We ran HSE06 ΔSCF on r2SCAN+rVV10 geometries on a surface O atom (bonded to H and Si, and to Hf of the adsorbate; level with the adsorbate-free surface's top heavy atom) beside the adsorbed product of the step O-Hf(NEt2)3* → O-Hf(NHEt)(NEt2)2* + CH2=CH2 (earlier: Hf(NEt2)4 binds at O-H and loses NEt2 as HNEt2) on low-cristobalite SiO2 (101) facet terminated by single silanols at 4.9/nm² (adsorbate coverage of 0.61 per nm²) (remark: its lab check passed, but had no case like this; the product may have lower forms) and found that its O 1s core ionization energy (relative to the vacuum level of the surface with no adsorbate, calibrated using one experimental peak) is 538.82 eV and its O 1s core-level shift with respect to the substrate line is 0.86 eV. We ran r²SCAN on an In atom (bonded to 6 O; 2.81 Å from the defect) at interstitial H (charge +1; as a hydroxyl; nearest metals In at 2.3 Å, Zn at 2.4 Å, Zn at 2.4 Å, Ga at 2.7 Å and In at 2.8 Å) in amorphous InGaZnO4 (cooled at 3 K/ps) (remark: not checked against measurements; a learned potential made the glass; includes a lasting rearrangement of the glass; without the cell's charged background, about 0.2 eV higher per unit of positive charge; with the core hole its sign may differ) and found that its ΔEB(In 1s, initial state) with respect to the pristine-film In average is -0.32 eV and its In 1s binding energy shift without final-state effects, relative to the same atom in the absence of the defect is 0.09 eV.